Calculated properties

H-terminated Si(100)-(2×1) (one H per dimer atom), etch step (*Si)2(*SiH)SiH + H(g) → (*Si)2SiH2 + *SiH• (H• breaking the Si-Si dimer bond; biaxially strained by +2%), 1.23 nm² cell; r²SCAN+rVV10 (remark: this method missed its lab check on barriers; for an etchant aimed at that atom, though a free one may go elsewhere; no saddle was found; semilocal DFT tends to lower or remove radicals' barriers); activation barrier (from the start of the path) 0.00 eV
hydroxylated hexagonal La2O3(0001), with 10.0 OH per nm², reaction O-Ta(NtBu)(NEt2)2* + H2O → O-Ta(NtBu)(NEt2)(OH)* + HNEt2 (co-reactant's ligand exchange; following O-H* + Ta(NtBu)(NEt2)3 → O-Ta(NtBu)(NEt2)2* + HNEt2; the grafted Ta is bonded to one O and one OH of the surface), 1.20 nm² cell; rev-vdW-DF2//r²SCAN+rVV10 (remark: r2SCAN+rVV10 missed its lab check on barriers; the barrier may be largely the molecule's release from another site); activation barrier (from the adsorbed state) 0.28 eV; transition-state energy (relative to the separated reactants) -0.48 eV; reverse barrier (from the adsorbed products) 0.31 eV; overall barrier (largest rise from any state to a later one, desorption included) 0.40 eV
H-covered GaP(001)-2×2, reaction Mg(C5H5)2(g) + H* → MgC5H5* + C5H6(g) (exchange with a surface group; the molecule's C atom bonds to the surface group's H atom, and the rest of the molecule stays on the surface) at a surface P atom, one H on each dimer, 1.18 nm² cell; HSE06-D3(BJ)//r²SCAN+rVV10 (remark: not checked against measurements); activation barrier (from the adsorbed state) 0.74 eV; transition-state energy (relative to the separated reactants) -0.22 eV; reverse barrier (from the adsorbed products) 0.15 eV; overall barrier (largest rise from any state to a later one, desorption included) 0.92 eV
hydroxylated anatase TiO2(001), with 4.7 terminal OH per nm², etch step *Ti + *OH + HCl(g) → *Ti-Cl + H2O(g) (HCl turning OH into H2O), 1.28 nm² cell; RPBE//r²SCAN+rVV10 (remark: not checked against measurements); activation barrier (from the adsorbed state) 0.65 eV; transition-state energy (relative to the separated reactants) 0.44 eV; reverse barrier (from the adsorbed products) 0.11 eV